Computed values

monoclinic PtSnS2Se2 in Cm, 2D sheet, number of layers: 4
functional: HSE06+D3
cleavage energy: 0.28 J/m²

cubic LaOH in F-43m, (1 1 0) face, 6.0-Å-thick slab
functional: LDA
electron affinity: 1.76 eV

trigonal Sn3ZrS8 in P-3m1, bromine-on-sulfur substitution (BrS) (site 4 of 4), 1 in every 24 substituted
functional: rev-vdW-DF2
remark: doubtful
net spin moment of the cell: 0.208 μB
largest spin moment on one atom: 0.019 μB

monoclinic Mg5SrS6 in C2/m
functional: SCAN+rVV10
remark: doubtful: it includes the strain energy of another functional's geometry
formation energy: -1.81 eV per atom

Ba3InSb2O9 in P-3m1
functional: MACE-MPA-0 (machine-learned potential)
shear modulus (Hill average): 79.68 GPa
Young's modulus (Hill average): 193.9 GPa
elastic constant C11: 219.9 GPa
elastic constant C12: 60.56 GPa
elastic constant C13: 60.58 GPa
elastic constant C33: 223.3 GPa

cubic GaIrRuCr in F-43m
functional: PBEsol
remark: not the ground state
calculated band gap: 0.00 eV

Hf2Ni3CuAl2 in P3m1, (11-20) surface, 8.2 Å film
functional: HSE12s
calculated band gap: 0.00 eV

SnGeSi4N8 in Pm, Ga substituting for Si (site 3 of 4), 1 in 8
functional: MACE-MPA-0 (machine-learned potential)
substitution energy: 3.06 eV

orthorhombic Cu3BaO4 in Cmmm, cobalt-on-copper substitution (CoCu) (site 2 of 2), 1 in every 12 substituted
functional: r2SCAN
substitution energy: -0.48 eV

CrIn2S4 in Imma
functional: PBEsol
formation energy: -0.59 eV per atom

tetragonal ZrHf3O8 in P-42m, neutral zirconium-on-hafnium antisite defect (ZrHf) (site 1 of 2), 24-atom supercell, referenced to the pure elements
functional: SevenNet-0 (machine-learned potential)
formation energy: 0.59 eV

CsCl-type AlRu, niobium-on-aluminum substitution (NbAl), 1 in every 16 substituted
functional: MS-B86bl
density of states within about 0.4 eV of the Fermi level: 0.721 states/eV per atom

tetragonal Ni4LaSi2 in I4/mcm, (1 0 1) face, 12.8-Å-thick slab
functional: LDA
remark: doubtful: it includes the strain energy of another functional's geometry
surface energy: 1.91 J/m²

Mg3Zr in P4/mmm
functional: HSE06
density of states within about 0.4 eV of the Fermi level: 0.476 states/eV per atom

orthorhombic Y2Se2Te in Immm, (1 0 0) face, 8.4-Å-thick slab
functional: r2SCAN
ionization energy: 4.78 eV

cubic CrMoNbTa in F-43m, silver-on-molybdenum substitution (AgMo), 1 in every 8 substituted
functional: r2SCAN+SOC
density of states within about 0.4 eV of the Fermi level: 0.852 states/eV per atom

2H-TaSe2 in P63/mmc, germanium-on-tantalum substitution (GeTa), 1 in every 8 substituted
functional: r2SCAN+D3(BJ)
substitution energy: 3.72 eV

CuHgSI in Pna21, (010) surface, 4.2 Å film
functional: r2SCAN
mean distance to the nearest neighbour: 2.335 Å
distance between the film's outermost nuclei: 2.996 Å
shortest distance between two atoms: 2.174 Å

tetragonal Cu2Au4Ni in I4/mmm
functional: HSE06
density of states within about 0.4 eV of the Fermi level: 0.280 states/eV per atom

orthorhombic SnCu2S2Se in Cmc21, (1 1 0) face, 5.8-Å-thick slab
functional: HLE17
calculated smallest direct gap: 1.010 eV

ScAgH4Cr2O10 in P-1, neutral H interstitial, 36-atom cell, from the pure elements
functional: r2SCAN
remark: doubtful
formation energy: -0.43 eV

triclinic Cu2C3S3 in P-1, palladium-on-copper substitution (PdCu) (site 3 of 3), 1 in every 8 substituted
functional: PBEsol
lattice constant a: 3.952 Å
lattice constant b: 8.349 Å
lattice constant c: 8.270 Å
change in volume per atom: 4.800 %

trigonal TiTl2LiCl6 in P-3m1, (10-10) face, 17.8-Å-thick slab
functional: MS-PBEl
magnetic moment: 0.10 μB per atom

SnPd2Ti, (110)-oriented slab, about 9 Å thick, with iron in place of the outermost palladium
functional: r2SCAN
remark: doubtful
work function: 4.32 eV